Computed values

When γ-Ca₂GeO₄(100)/hexagonal zinc oxide (10-10) is calculated with r2SCAN+rVV10 with HSE06 band edges, the valence band lineup (Ca₂GeO₄ measured from ZnO) is -0.915 eV and the conduction band lineup (Ca₂GeO₄ measured from ZnO) is 2.02 eV. When Ia-3 Lu2O3(100) on R-3m BaNiF6(10-10) is calculated with r2SCAN+rVV10 with HSE06 band edges, the valence band lineup (Lu₂O₃ measured from BaNiF₆) is 2.58 eV and the conduction band lineup (Lu₂O₃ measured from BaNiF₆) is 4.31 eV. We ran r2SCAN+rVV10 with HSE06 band edges on P-43m Cu3VS4(110) on Fm-3m Xe(110) and found that its valence band lineup (Cu₃VS₄ measured from Xe) is 3.29 eV and its conduction band lineup (Cu₃VS₄ measured from Xe) is -1.68 eV. When rhombohedral KNdS₂(10-14)/cubic gallium arsenide (110) is calculated with r2SCAN+rVV10 with HSE06 band edges (remark: 4f levels left out), the valence band lineup (KNdS₂ measured from GaAs) is -0.973 eV and the conduction band lineup (KNdS₂ measured from GaAs) is 0.794 eV.